formula & symmetry & system & functional & result & measured \\
\hline
tetragonal ScZr9In2 & P4/mmm & Pb at the In position, substituted fraction x = 1/4 & DFT-PBEsol & average DOS within approximately ±0.4 eV of the Fermi level 1.148 states/eV per atom & - \\
orthorhombic Ta5Pt3 & Cmmm & - & DFT-PBEsol & atomic volume 16 Å³/atom & - \\
cubic V7Ru & Im-3m & neutral vanadium on the Ru site, periodic cell with 32 atoms & optB88-vdW & average DOS within approximately ±0.4 eV of the Fermi level 1.395 states/eV per atom & - \\
orthorhombic AuCu3 & Pmmm & - & DFT-PBEsol & isotropic aggregate VS 1.905 km s⁻¹; Debye temperature from elastic constants 273.2 K & AuCu3 (Pm-3m): Debye temperature 285 K (calorimetric, ordered) \\